First-principles data

r²SCAN+rVV10 run on one Ge adatom on Si(111):F (one F on each surface Si) (remark: a lower site may have been missed; the adatom is metastable, as it's lower once it enters or rearranges the surface; an idealized termination) finished: nearest F neighbor distance at the minimum-energy binding site = 2.36 Å, Δz from the clean surface's topmost atom, at the most stable binding site = 0.65 Å, adatom local spin magnetic moment, magnitude, by Hirshfeld analysis at the energetically most favourable site = 1.15 Bohr magnetons